When Ti2YN (space group P63/mmc, #194) is calculated with GGA-PBEsol, the N(E) within ~0.2 eV of EF is 1.074 states/eV per atom.
When alpha-Zr (space group P63/mmc) is calculated with r²SCAN, the N(E) within ~0.2 eV of EF is 0.822 states/eV per atom and the mean Fermi velocity ⟨vF⟩ is 3.854 10⁵ m/s.
When half-Heusler MgCuBi is calculated with LDA, the N(E) within ~0.2 eV of EF is 0.179 states/eV per atom and the mean Fermi velocity ⟨vF⟩ is 8.103 10⁵ m/s.
We ran GGA-PBE on tantalum (space group Im-3m, #229) and found that its N(E) within ~0.2 eV of EF is 1.306 states/eV per atom and its mean Fermi velocity ⟨vF⟩ is 6.105 10⁵ m/s.
We ran GGA-PBE on D022 tantalum trialuminide (space group I4/mmm, #139) and found that its N(E) within ~0.2 eV of EF is 0.164 states/eV per atom and its mean Fermi velocity ⟨vF⟩ is 3.476 10⁵ m/s.
We ran LDA on CrB-type calcium monosilicide (pressure: 6 GPa) and found that its N(E) within ~0.2 eV of EF is 0.458 states/eV per atom.
We ran GGA-PBE on Al2Sn (space group Fm-3m, #225) (in the unit cell of Mg2Sn) (remark: doubtful) and found that its N(E) within ~0.2 eV of EF is 0.232 states/eV per atom.
We ran GGA-PBEsol on TaW2Ti (space group Pmmm) and found that its N(E) within ~0.2 eV of EF is 1.185 states/eV per atom, its mean Fermi velocity ⟨vF⟩ is 4.713 10⁵ m/s, its Voigt–Reuss–Hill shear modulus is 68.37 GPa, its isotropic Young's modulus in the Voigt–Reuss–Hill (VRH) scheme is 187.0 GPa, its Hill-averaged Poisson ratio is 0.368 and its polycrystalline longitudinal sound velocity is 4.606 km/s.